amorphous InGaZnO4 (cooled at 270 K/ps), Zn atom (bonded to 4 O at 1.88 to 2.47 Å), defect-free, quenched sample 3 by HSE06 on r2SCAN geometries (remark: such values missed their lab check; a learned potential made the glass) => ⁶⁷Zn quadrupole coupling constant (C_Q) 45.6 MHz
amorphous In-Ga-Zn oxide (In:Ga:Zn = 1:3:6), Zn atom (bonded to 4 O; to 5 O without the defect; 3.16 Å from the defect) at interstitial H (charge +1; as a hydroxyl; nearest metals Ga at 2.4 Å, Zn at 2.4 Å, Ga at 2.6 Å, In at 2.9 Å and Ga at 3.1 Å) by LAK on r2SCAN geometries (remark: such values missed their lab check; a learned potential made the glass) => ⁶⁷Zn quadrupole coupling constant (C_Q) 31.8 MHz